Calculated properties

compound; space group; case; functional; remark; result
polar orthorhombic hafnium oxide; Pca21, #29; Si–Si defect pair (Si_Hf–Si_Hf), charge -1, spin 1/2, about C1 symmetry, nucleus: O with 3 Hf at 2.07 to 2.12 Å, 2.85 Å from the atom with the most spin; r2SCAN on HSE06 geometries; "this charge is never the stable one; the electron may be partly the host's own"; "eQV_zz/h at the ¹⁷O nucleus 1.64 MHz; Voronoi spin population of the atom 0.068 electrons"
GaAl3P4; P-43m, #215; substitutional W impurity at the Ga site, atomically ordered alloy; G0W0@r2SCAN + r2SCAN relaxation energies; "spin-orbit coupling matters here, and is left out; less sure for a partly filled d or f shell; not converged with the cell's size; not checked against measurements"; (0/-1) defect level above the top of the valence band 2.40 eV